- clean Mo(110) compared with amorphous SiO₂ with an OH density of 4.1 nm⁻², initial uptake of Mo(CO)6 after the inhibitor butanoic acid (100 Pa; a full layer wherever it stays), precursor at 10 Pa: transition-state theory on r2SCAN+rVV10 (no better than guessing on published processes) (remark: this method missed its lab check on sticking probabilities; first steps on ideal surfaces, not a film's selectivity; one patch of a glass that a learned potential made; the slab has a lower form; this approach missed its lab check on selectivity; uptake on Mo(110) is rough; uptake on SiO2 is rough) log10[uptake rate on Mo(110) / uptake rate on SiO₂] at 150 °C -10.7, log10[uptake rate on Mo(110) / uptake rate on SiO₂] at 250 °C -9.4